Simulation summary

neodymium nickel boride (Nd2NiB10) (Pbam); r2SCAN; ωp: 3.08 eV; RMS Fermi velocity: 4.75 ×10⁵ m/s; ρ0λ product: 26.8 ×10⁻¹⁶ Ω m²; minimum plasma energy ħω_p: 2.64 eV; largest intraband plasma frequency: 3.29 eV; ρλ along the most favorable axis: 23.3 ×10⁻¹⁶ Ω m²
Ba2Pt4Ga3Al intermetallic (P-4m2); r2SCAN; ωp: 4.51 eV; RMS Fermi velocity: 5.89 ×10⁵ m/s; ρ0λ product: 15.0 ×10⁻¹⁶ Ω m²; minimum plasma energy ħω_p: 2.86 eV; largest intraband plasma frequency: 5.14 eV; ρλ along the most favorable axis: 11.4 ×10⁻¹⁶ Ω m²
TcO2F (Imma); r2SCAN; ωp: 4.60 eV; RMS Fermi velocity: 5.11 ×10⁵ m/s; ρ0λ product: 12.5 ×10⁻¹⁶ Ω m²; minimum plasma energy ħω_p: 3.35 eV; largest intraband plasma frequency: 5.32 eV; ρλ along the most favorable axis: 9.53 ×10⁻¹⁶ Ω m²
CaB3F12 (P63/m); r2SCAN; ωp: 0.15 eV; RMS Fermi velocity: 0.10 ×10⁵ m/s; ρ0λ product: 257 ×10⁻¹⁶ Ω m²; minimum plasma energy ħω_p: 0.07 eV; largest intraband plasma frequency: 0.17 eV; ρλ along the most favorable axis: 197 ×10⁻¹⁶ Ω m²